[r2SCANh] Lu12BiTa3O28 (P2): calculated band gap = 3.35 eV
[DFT-r2SCAN] Th₂Ni₂In (Cmmm): density = 10.48 g/cm³, energy above competing phases = 13 meV/atom, cohesive energy = 5.23 eV/atom, states at Fermi level = 0.75 per eV per atom